HSE12 predicts that the (101̄0) face of Pt1 Sc1 Sn1 (space group P6₃mc) (7.8 Å slab) has an electron work function of 4.77 eV.

PBEsol gives Al2 Ir4 Mg1 Zn1 (space group I4/mmm) a cell volume per atom of 13.6 A^3/atom.